Computed values

Formula  Symmetry  System  Functional  Remark  Result
orthorhombic NiGe  Pnma  (100) surface, 5.3 Å film  PBEsol  doubtful  DOS near EF (about ±0.2 eV) 0.517 states/eV per atom
Ta6C5Si  -  (100) film, about 10 Å thick ({110} on the underlying cubic axes), with Nb for the outermost Ta  PBEsol  -  DOS near EF (about ±0.2 eV) 0.411 states/eV per atom
TaWS4  Pm  -  r2SCAN+D3(BJ)  -  DOS near EF (about ±0.2 eV) 0.361 states/eV per atom
SrSnP  -  (100) film, about 9 Å thick (on the ordered crystal's own axes), with Ga for the outermost Sn  PBE+D3(BJ)  -  DOS near EF (about ±0.2 eV) 0.260 states/eV per atom
PtTe2  P-3m1  (10-10) surface, 7.0 Å film  PBEsol  -  DOS near EF (about ±0.2 eV) 0.197 states/eV per atom
Ta3CN2(010) surface  Cm, #8  8.9-Å-thick slab  r2SCAN  -  DOS near EF (about ±0.2 eV) 0.380 states/eV per atom
MnP-type nickel monosilicide(001) surface  Pnma, #62  11.2-Å-thick slab  vdW-DF-C09  -  DOS near EF (about ±0.2 eV) 0.385 states/eV per atom
molybdenum diboride(10-10) surface  P63/mmc, #194  5.0-Å-thick slab  LDA  -  DOS near EF (about ±0.2 eV) 0.472 states/eV per atom
WMo2Si6  -  (001)-oriented slab, ~10 Å thick ({100} of the parent tetragonal lattice), outermost Mo replaced by Ta  AM05  -  DOS near EF (about ±0.2 eV) 0.444 states/eV per atom
ScCoSi(010) surface  Pnma, #62  7.9-Å-thick slab  LDA  -  DOS near EF (about ±0.2 eV) 0.866 states/eV per atom
TiNbC2(11-20) surface  R-3m, #166  6.2-Å-thick slab  PBEsol  -  DOS near EF (about ±0.2 eV) 0.571 states/eV per atom
La2Ni2In  P4/mbm, #127  -  PBEsol  -  DOS near EF (about ±0.2 eV) 0.660 states/eV per atom
alpha′-Ag3In  Pm-3m, #221  -  PBE  -  DOS near EF (about ±0.2 eV) 0.288 states/eV per atom; average vF 12.51 10⁵ m/s
SnCuO2  P4mm, #99  -  PBE+D3  -  DOS near EF (about ±0.2 eV) 0.332 states/eV per atom; average vF 3.937 10⁵ m/s
rock-salt ZrN  Fm-3m  (110) surface, 9.8 Å film  PBEsol  -  DOS near EF (about ±0.2 eV) 0.363 states/eV per atom
Sn2Si3C4Ge(11-20) surface  P3m1, #156  5.2-Å-thick slab  r2SCAN  -  DOS near EF (about ±0.2 eV) 0.269 states/eV per atom